formula, symmetry, system, functional, remark, defect formation energy [eV]
ordered Ge0.375Si0.625, Amm2, "neutral H in an interstitial position (H(i)), in the silicon-rich limit, using a cell of 32 atoms", PBE, doubtful: it includes the strain energy of another functional's geometry, 1.52